Simulation summary

Task: estimate the B3LYP-D4/C-PCM result for the first transition state in the aqueous oxidation of the Ge-Si bond of Ge(OH)2-Si on an edge of a ten-atom cage cut from silicon and capped with H, as on a (100) face, with Si elsewhere (a cluster model of SiGe) by H2O2 (3 further explicit waters, etchant at 1 mol/L, multistep oxidation; at this point: Si-O forms and 2 H transfers).
Answer: Ge-Si bond distance (bond to the leaving group) 2.411 Å and imaginary-mode frequency ν_i (magnitude) 346 cm⁻¹

Q: What does B3LYP-D4/C-PCM give for the first TS in the Ge-Si bond-breaking reaction of OH⁻(aq) with the SiGe model cluster Ge(SiH3)(OH)2-SiH3 (2 further explicit waters, etchant at 1 mol/L, associative path; at this point: Ge-O forms and H transfer)?
A: The Ge-Si bond distance (bond to the leaving group) is 2.396 Å, the imaginary-mode frequency ν_i (magnitude) is 836 cm⁻¹, the Ge···O distance for the bond being formed is 2.968 Å and the angle between the forming bond and the leaving-group bond is 73 degrees.